HSE06 gives Co₂Fe₅Pd₃ in P2/m an average DOS within approximately ±0.2 eV of the Fermi level of 0.198 states/eV per atom, a spin polarisation near the Fermi level of 5.48 % and a maximum site-projected spin moment of 3.566 μB.
r2SCAN predicts that AgCuSn in R-3m has an average DOS within approximately ±0.2 eV of the Fermi level of 0.299 states/eV per atom.
r2SCAN+rVV10 predicts that C₄N₅Se₃ in P-1 has a mean atomic volume of 14 A^3/atom.
r2SCAN+D3(BJ) gives Pt₃Se₇TeTi in Cm a calculated energy band gap of 0.0 eV.
LDA gives Ba2GeO4 in I4/mmm a reflectance (589 nm) of 15.32 %, a refractive index at a wavelength of 589 nm of 2.287, a k at 589 nm of 0.000, a refractive index at a wavelength of 193 nm of 2.597 and a k at 193 nm of 1.058. Measurements on Ba2GeO4 (orthorhombic, Pnma) find a refractive index of 1.87 (at 589 nm, greatest principal value).
MACE-MPA-0 (machine-learned potential) gives Sc3Ag2Cu in P-3m1 a mean atomic volume of 19 A^3/atom.
rVV10 predicts that H₈N₂S₂Si₄ in C2/c (-3% (100) biaxial strain, out-of-plane dimension fixed) has a harmonic mean of the directional hole effective masses of 4.699 m_e, a total energy per atom referenced to zero strain of 2.353 meV/atom and an average in-plane stress (tensile positive) of -1.007 GPa.
MACE-MPA-0 (machine-learned potential) gives Co₄HfIn₄Pd₄Zr₃ in P-43m a G_Hill of 31.23 GPa, a Hill Young's modulus E_H of 86.79 GPa, a c11 of 144.3 GPa, a c12 of 124.5 GPa, a c44 of 63.90 GPa and a Poisson's ratio (Voigt–Reuss–Hill average) of 0.390.
r2SCAN predicts that Ag₂Cu₅ in R-3m has an average DOS within approximately ±0.2 eV of the Fermi level of 0.277 states/eV per atom and a structural energy difference relative to the I4/mmm form of 45.80 meV/atom.
HSE06 predicts that C₄Ge₂SiSn in I-42m has a ΔE vs. I-4 order of -14.88 meV/atom.
HSE06+D3(BJ) predicts that VS2 in P-6m2 (on the lattice of MoS2) has a total magnetic moment per atom of 0.3 μB/atom.
PBEsol+SOC predicts that Co₃W in P-6m2 has an average DOS within approximately ±0.2 eV of the Fermi level of 1.124 states/eV per atom, a maximum site-projected spin moment of 1.633 μB and a largest orbital moment magnitude on any atom of 0.090 μB.
optB86b-vdW predicts that Bi₃InS₆ in R3m (at 1.5 gigapascals) has a calculated minimum vertical band gap of 0.745 eV.
PBEsol predicts that BiO₆PPb in P312 (cell parameters taken from BaBiPO₆) has a G_Hill of 30.59 GPa, a Hill Young's modulus E_H of 81.38 GPa, a c11 of 181.5 GPa, a c12 of 110.7 GPa and a c13 of 29.66 GPa.
HSE06 predicts that AgSe₂Y in C2/m has a calculated energy band gap of 2.7 eV.
r2SCAN predicts that Al₃Ga₂InP₆ in R3 (cell parameters taken from InGa₂Al₃As₆) has a mean nearest-neighbor separation of 2.464 Å and an average distance from the P site to its 4 nearest neighbors of 2.488 Å.